{"formula": "ReMoSe4", "sg": "Cmm2", "xc": "PBEsol+DMFT", "maximum PM-phase persistent d-shell moment [μB]": 0.095, "largest instantaneous d-shell magnetic moment [μB]": 1.763, "quasiparticle mass enhancement": 1.042}
{"formula": "Ru2Co11NiZn2", "sg": "I4/mmm", "case": "+1% biaxial strain in the (001) plane", "xc": "PBEsol+DMFT", "maximum PM-phase persistent d-shell moment [μB]": 0.928, "largest instantaneous d-shell magnetic moment [μB]": 1.606, "quasiparticle mass enhancement": 2.112}